Computed values

Crystal	Symmetry	System	Method	Remark	Result
Cu₃InS₄	I-42m	-	r2SCAN	-	r2SCAN square-wire resistivity ρ (w = 8 nm, T = 300 K) 39.9 μΩ cm
ordered Hg₀.₇₅Zn₀.₂₅Au₂O₄	P-4m2	-	a fit to the RPA's screening (on r2SCAN's bands)	-	screening wave vector 1.33 Å⁻¹
galena (PbS)	-	-	r2SCAN+rVV10	-	net spin moment 0.00 μB per atom
Rb₂LiHgF₆	Fm-3m	-	r2SCAN	-	formation energy from the elements -2.37 eV per atom
Fe₃Ni₂	I4/mmm	-	r2SCAN	-	formation energy from the elements -0.07 eV per atom
Ge3SiO8	Cmmm	-	G₀W₀@r2SCAN, with spin-orbit coupling where it matters, averaged at 300 K, over all directions	-	G₀W₀ mean hole effective mass mh* 1.36 m₀
Mg6Zn3Ga	P63mc	-	r2SCAN	-	width of the hyperbolic energy window 0.00 eV; CIELAB chroma 1; CIELAB lightness 91; CIE a* 0.00; CIE b* 0.0; lowest principal plasma energy 4.22 eV
Ca₃Ag₄I₁₀	P-1	-	r2SCAN	-	volume per atom 38.5 Å³/atom
Ca₂Mg(CO₃)₃	Cc	-	r2SCAN, from the elastic constants	-	compressional wave speed in the polycrystal 6.84 km/s; polycrystalline transverse sound velocity 3.68 km/s; Debye temperature (TD) derived from the elastic tensor 535 K
TiCoBe₂	I4/mmm	-	r2SCAN	-	largest atomic magnetic moment 1.07 μ_B; net magnetization 0.00 T; magnitude of the spin polarization at the Fermi level 0.00 %; energy of the lowest non-ferromagnetic order relative to the ferromagnetic state -37 meV per magnetic atom
LaY3W2O12	P21/c	temperature: 300	Boltzmann equation in PET-MAD, on a structure that the potential relaxed and DFT didn't	-	orientationally averaged κph at T = 300 K from the BTE with MLIP force constants 2.25 W/(m·K); κph at 300 K along the most thermally conductive direction, from the BTE using a machine learning potential (MLP) 2.75 W/(m·K); lattice contribution to the thermal conductivity at 300 K, minimized over direction (Boltzmann equation, ML interatomic potential) 1.97 W/(m·K); ratio of largest to smallest principal lattice thermal conductivity at 300 K from the phonon Boltzmann equation with a machine-learnt potential 1.40; κL,avg (300 K, isotopically pure, BTE, MLIP) 2.25 W/(m·K); mean frequency-normalised phonon linewidth at 300 K from MLIP-based Boltzmann transport 2.20 %
TiFe₃Co₈Si₄	Pm-3m	-	r2SCAN	-	net spin moment 1.25 μB per atom
GaSiCN	R3m	temperature: 300, grain: 20	HSE06	-	HSE06 BTE lattice thermal conductivity κL in the best-conducting direction at 300 K 183.62 W/(m·K); directionally averaged lattice thermal conductivity κL of the isotopically pure crystal at 300 K from the HSE06 phonon BTE 185.43 W/(m·K); Γ_4ph/Γ_total of heat-carrying modes (300 K, BTE, HSE06) 1.8 %; phonon MFP at 50% of cumulative κL at 300 K from the HSE06 Boltzmann transport equation 428.5 nm; κph(300 K) along a from HSE06 Boltzmann transport calculations 183.62 W/(m·K); HSE06-BTE κl ∥ b at 300 K 183.62 W/(m·K)
stannite-type Cu₂ZnSiTe₄	-	temperature: 300	derived from AMSET without the carriers' screening of phonons (r2SCAN's bands fitted to HSE06's, with spin-orbit coupling), and from the phonons' Boltzmann equation (r2SCAN)	-	p-type zT_max at 600 K with κ_lat extrapolated from 300 K 0.38
ordered BaGe₂Te₁.₅Se₃.₅	F-43m	-	r2SCAN+rVV10	-	net spin moment 0.00 μB per atom
Ac₅InTe₄	I4/m	spin-orbit: if heavy	the bands' velocities (r2SCAN, with PBEsol's spin-orbit correction)	-	plasma energy ħω_p (r2SCAN) 2.99 eV
CaLaHOCl₂	P4/nmm	-	r2SCAN	-	net spin moment 0.00 μB per atom
KFePtO₄ (001) surface	P2₁/m	-	r2SCAN+U	-	valence band maximum below the vacuum level 1.79 eV
SiS₂	I4₁/acd	-	HSE06	-	calculated Eg 3.50 eV
CoTaN₂	R-3m	-	r2SCAN	-	formation energy from the elements -0.62 eV per atom
(NF₃)(CF₄)	P2₁/m	-	r2SCAN+rVV10	-	net spin moment 0.00 μB per atom
Sc₆Ti₂O₁₃	Amm2	-	r2SCAN	-	average frequency of the IR-active modes 196 cm⁻¹
Ta₂OF₄	Im-3m	-	r2SCAN	-	crystal density 8.65 g/cc; signed distance to the hull of all other phases (positive above) 272 meV per atom; atomisation energy per atom 5.95 eV per atom; total DOS at the Fermi energy 0.31 per eV per atom
CuSiF₆	P-1	temperature: 300	HSE06	without scattering by spins	HSE06 BTE lattice thermal conductivity κL in the best-conducting direction at 300 K 4.87 W/(m·K); directionally averaged lattice thermal conductivity κL of the isotopically pure crystal at 300 K from the HSE06 phonon BTE 3.63 W/(m·K); κph(300 K) along a from HSE06 Boltzmann transport calculations 3.41 W/(m·K); HSE06-BTE κl ∥ b at 300 K 3.47 W/(m·K); lattice thermal conductivity along the c axis at 300 K (BTE, HSE06) 4.84 W/(m·K)
LaO(O₂)	Cmcm	-	r2SCAN	-	formation energy from the elements -2.30 eV per atom
Ca₄MnGe	P4/nmm	-	r2SCAN	-	volume per atom 32.4 Å³/atom
CuInGe2N4	I-4	-	r2SCAN+rVV10	-	net spin moment 0.00 μB per atom
Li₂Ni₉Ga₆Ge₂	R-3m	-	r2SCAN	-	volume per atom 13.2 Å³/atom
LaAsO	Cmcm	-	PBEsol	-	crystal density 6.53 g/cc; signed distance to the hull of all other phases (positive above) -9 meV per atom; total DOS at the Fermi energy 0.15 per eV per atom
ScPtAl₂	Cmcm	-	r2SCAN	-	net spin moment 0.00 μB per atom
KVWO₆	Cc	-	r2SCAN	-	high-frequency dielectric constant ε∞ (r2SCAN) 4.56
ScZr₇N₈	P-6m2	-	r2SCAN+rVV10	-	formation energy from the elements -1.99 eV per atom